Computed values

Q: What does vdW-DF-cx give for Al2Cl5F in I4/mmm (remark: doubtful: it includes the strain energy of another functional's geometry)?
A: The AlF3–AlCl3 mixing energy (Pm-3m endmembers as reference) is 72.06 meV/atom.